First-principles data

- Ag6InF12 (R-3, no. 148): r²SCAN with the gap of HSE06, with independent particles film's extinction coefficient k at 193 nm 0.27, film's refractive index n at 193 nm 1.63
- TcCoSi4 (I4/mcm, no. 140): r²SCAN, with independent particles film's extinction coefficient k at 193 nm 3.22, film's refractive index n at 193 nm 2.14, thickness for an optical density of 3 at 193 nm 32 nm
- La3ZrO (Pm-3m, no. 221): r²SCAN, with independent particles film's extinction coefficient k at 193 nm 1.32, film's refractive index n at 193 nm 0.92
- GdCuO2 (R-3m, no. 166): r²SCAN+U with the gap of HSE06, with independent particles film's extinction coefficient k at 193 nm 0.87, film's refractive index n at 193 nm 1.90
- Bi4SnTe7 (P-3m1, no. 164): r²SCAN+rVV10 with the gap of HSE06, with independent particles film's extinction coefficient k at 193 nm 1.08, film's refractive index n at 193 nm 1.22
- full-Heusler Co2MnGa: r²SCAN, with independent particles film's extinction coefficient k at 193 nm 1.78, film's refractive index n at 193 nm 1.69
- tetradymite (Bi2Te2S) (R-3m, no. 166): r²SCAN+rVV10 with the gap of HSE06, with independent particles film's extinction coefficient k at 193 nm 1.32, film's refractive index n at 193 nm 0.73
- MgZrRh (P4/nmm): r²SCAN, with independent particles film's extinction coefficient k at 193 nm 2.24, film's refractive index n at 193 nm 1.24, thickness for an optical density of 3 at 193 nm 49 nm
- Zr3AsTe3 (R3m): r²SCAN+rVV10, with independent particles film's extinction coefficient k at 193 nm 1.87, film's refractive index n at 193 nm 1.79, thickness for an optical density of 3 at 193 nm 57 nm
- MnFeCo2 (Fm-3m, no. 225): r²SCAN, with independent particles film's extinction coefficient k at 193 nm 1.88, film's refractive index n at 193 nm 0.91, thickness for an optical density of 3 at 193 nm 60 nm
- Y2MnCo2 (Immm, no. 71): r²SCAN, with independent particles film's extinction coefficient k at 193 nm 1.75, film's refractive index n at 193 nm 1.08, thickness for an optical density of 3 at 193 nm 64 nm
- rock-salt tin arsenide (Fm-3m, no. 225): r²SCAN, with independent particles film's extinction coefficient k at 193 nm 1.94, film's refractive index n at 193 nm 1.25, thickness for an optical density of 3 at 193 nm 57 nm
- Sc4Bi3Te (Cmmm, no. 65): r²SCAN, with independent particles film's extinction coefficient k at 193 nm 1.94, film's refractive index n at 193 nm 1.52
- La2PdCu (Amm2): r²SCAN, with independent particles film's extinction coefficient k at 193 nm 1.68, film's refractive index n at 193 nm 1.03
- L12 scandium trialuminide: r²SCAN, with independent particles film's extinction coefficient k at 193 nm 2.73, film's refractive index n at 193 nm 0.79, thickness for an optical density of 3 at 193 nm 41 nm
- Hf2AsTe2 (R-3m): r²SCAN+rVV10, with independent particles film's extinction coefficient k at 193 nm 1.97, film's refractive index n at 193 nm 1.94, thickness for an optical density of 3 at 193 nm 54 nm
- Ba2NiGa (R3m, no. 160): r²SCAN+rVV10, with independent particles film's extinction coefficient k at 193 nm 1.23, film's refractive index n at 193 nm 1.23
- Ba2V2O7 (barium pyrovanadate) (P-1, no. 2): r²SCAN with the gap of HSE06, with independent particles film's extinction coefficient k at 193 nm 0.79, film's refractive index n at 193 nm 2.15
- ZnSnBiAs (R3m): r²SCAN+rVV10, with independent particles film's extinction coefficient k at 193 nm 2.10, film's refractive index n at 193 nm 0.94
- ZnGeBiAs (I212121): r²SCAN+rVV10, with independent particles film's extinction coefficient k at 193 nm 2.29, film's refractive index n at 193 nm 1.05
- ScMg2Zn (F-43m): r²SCAN, with independent particles film's extinction coefficient k at 193 nm 2.05, film's refractive index n at 193 nm 0.39, thickness for an optical density of 3 at 193 nm 58 nm
- Na3Mn4Te6 (C2/m, no. 12): r²SCAN, with independent particles film's extinction coefficient k at 193 nm 1.79, film's refractive index n at 193 nm 1.98, thickness for an optical density of 3 at 193 nm 59 nm
- Co5Al3 (Cmmm, no. 65): r²SCAN, with independent particles film's extinction coefficient k at 193 nm 1.91, film's refractive index n at 193 nm 2.04, thickness for an optical density of 3 at 193 nm 55 nm
- CaSc2O4 (calcium scandate) (Cmce, no. 64): r²SCAN with the gap of HSE06, with independent particles film's extinction coefficient k at 193 nm 0.12, film's refractive index n at 193 nm 2.60